Calculated properties

Formula & Symmetry & System & Functional & Computed band-gap energy [eV] \\
\hline
Li4LaSb3O8 & I4mm & - & DFT-r2SCAN & 0.56 \\
Ti4SnN2O & P-6m2 & (11-20) slab, film thickness 7.6 Å & DFT-HSE06 & 0.00 \\
Hf2PdSi2 & Immm & (100) slab, film thickness 3.8 Å & DFT-HSE06 & 0.00 \\
PtTa2Te3Se3 & Cm & - & DFT-HSE06 & 0.00 \\
YGa3Al2 & P-3m1 & (10-10) slab, film thickness 15.7 Å & DFT-HSE06 & 0.00 \\
Ti6TaMoCu4 & I4/mmm & - & DFT-HSE06 & 0.00 \\
In4AsSb3 & C2/m & (010) slab, film thickness 6.2 Å & DFT-PBEsol & 0.00 \\
scheelite SrWO4 & I41/a & (101) slab, film thickness 9.8 Å & HISS & 6.84 \\